Computed values

Calculations on Sn on Hf's site next to a vacancy of O in monoclinic HfO2 in P21/c (on the O site with 3 Hf neighbours at a mean 2.08 Å, net spin 1 μB at charge -1 and 0 μB at charge -2) with DD-r2SCAN yield a transition level above valence band (-1/-2) of 5.64 eV and a transition level below conduction band (-1/-2) of 0.94 eV.